r2SCAN+rVV10 predicts that IOF3 (space group P2_12_12_1) has an E_form of -1.33 eV/atom.
r2SCAN + SOC gives MnCo3Ir12 (space group P4/mmm) a magnetocrystalline anisotropy energy per unit volume of -15.3 MJ/m³ and a magnetic anisotropy energy (MAE) of -5.2 meV per magnetic atom.